When Mn3Pd in P-4m2 is calculated with r2SCAN, the γ (most stable face and termination) is 1.63 J m-2 and the work function of the most stable termination of the lowest-energy surface is 3.93 eV.
We ran r2SCAN on Sc4GeTe3 in Cmmm and found that its γ (most stable face and termination) is 0.49 J m-2.
We ran r2SCAN on Sc2O in I41/amd and found that its γ (most stable face and termination) is 1.20 J m-2 and its work function of the most stable termination of the lowest-energy surface is 3.08 eV.
We ran r2SCAN on Y4C5 in Pbam and found that its γ (most stable face and termination) is 0.88 J m-2 and its work function of the most stable termination of the lowest-energy surface is 3.23 eV.
When Sc3ZrN4 in Cmmm is calculated with r2SCAN+rVV10, the γ (most stable face and termination) is 1.68 J m-2.
When CaLaCo4As4 in P4/mmm is calculated with r2SCAN, the γ (most stable face and termination) is 0.49 J m-2.
We ran r2SCAN+rVV10 on BaLaO in P4/nmm and found that its γ (most stable face and termination) is 0.39 J m-2 and its work function of the most stable termination of the lowest-energy surface is 2.91 eV.
When Sc3CuGa2 in P-3m1 is calculated with r2SCAN, the γ (most stable face and termination) is 1.34 J m-2.